Calculated properties

| Crystal | Space group | Case | Theory | Effective mass of electrons [mₑ] |
|---|---|---|---|---|
| Mg3ZnO4 | Pm-3m | -1.5% uniaxial strain along [111] | DFT (PBE) | 0.27 |
| SrAl2ZrO6 | P4/mmm | at 6 GPa | r2SCAN meta-GGA | 0.63 |